DFT results

Compound	Symmetry	Case	Theory	Remark	Result
Sc-Pd-Ag compound Sc₂Pd₃Ag	P4mm, no. 99	biaxial ε∥ = +1%, (001) plane	PBEsol	-	volume 17 Å^3/atom
V₂MoSe₄Te₂	P6̄m2, no. 187	-	mBEEF	doubtful: it includes the strain energy of another functional's geometry	heat of formation -0.6 eV atom⁻¹